EAM (force field) predicts that Fe3Co2Pt4Ni3 [P2/m] (remark: without LO-TO splitting) has a highest Γ-point phonon frequency of 266 1/cm.
LAK predicts that IrPtPdSi3 [P4mm] has a density of states N(E) averaged over approximately E$_F$ ± 0.2 eV of 0.537 states/eV per atom.
AM05 predicts that PbHg$_3$Se$_3$Te [No. 25] (remark: doubtful: it includes the strain energy of another functional's geometry) has a ΔE$_f$ of -0.24 eV atom⁻¹.
rev-vdW-DF2 gives Ta$_2$WVTe$_8$ [No. 156] (+0.8% (0001) biaxial strain) a mean atomic volume of 26.4 Å3/atom.
LDA gives GaAlPSb [No. 156] an elastic modulus C$_{44}$ of 30.13 GPa, a VRH Poisson's ratio of 0.268, an empirically predicted hardness H$_V$ of 5.475 GPa, a polycrystalline longitudinal sound velocity of 5.139 km s⁻¹, a transverse elastic wave velocity in the polycrystal of 2.891 km s⁻¹ and a Debye temperature derived from elastic moduli of 332.6 K.
r2SCAN gives Ti6Ga2C [Fm-3m] a ΔE$_f$ of -0.53 eV atom⁻¹.
PBEsol+U gives UAg2F6 [P-62m] (remark: doubtful) a m$_h$* (harmonic average over directions) of 8.633 mₑ.
PBEsol predicts that Pt$_7$Pb [No. 225] (remark: without LO-TO splitting) has a highest Γ-point phonon frequency of 185 1/cm.
CHGNet 0.3.0 (machine-learned potential) gives Ba4Zr3S10 [I4/mmm] (-3% uniaxial strain along [110]) a mean atomic volume of 26.7 Å3/atom.
MS1 gives Hg$_2$Zn$_5$S$_5$Se$_2$ [No. 160] (+1.6% (0001) biaxial strain) a computed band gap of 0.98 eV.
MGGAC gives Rb2MoWCl12 [R-3m] (+4.5% biaxial strain in the (0001) plane) (remark: doubtful: the average over energy may be far from the value at the Fermi level itself, and can even change the other way) a density of states N(E) averaged over approximately E$_F$ ± 0.4 eV of 0.434 states/eV per atom.
r2SCAN predicts that Fe$_3$Ir$_3$Co$_8$ [No. 65] (uniaxially strained by -1.5% along [010]) (remark: doubtful) has a strain-induced change in total energy of 1.200 meV per atom and a σ$_{uniaxial}$ (tensile > 0) of -2.074 GPa.
PBEsol gives Mg2SnS2Te [P3m1] an electron effective mass of 0.30 mₑ.
rVV10 predicts that C$_{10}$Br$_8$N$_2$ [No. 14] (P = 2 GPa) has a lowest ω$_{opt}$(Γ) (< 0 if imaginary) of 27.65 1/cm.
r2SCAN gives Ni$_3$Ag$_2$Ga [No. 65] a ΔE$_f$ of 0.03 eV atom⁻¹.
r2SCAN predicts that Ca3Fe2O4Cl2 [I4/mmm] has a net spin moment of 0.68 μB/atom.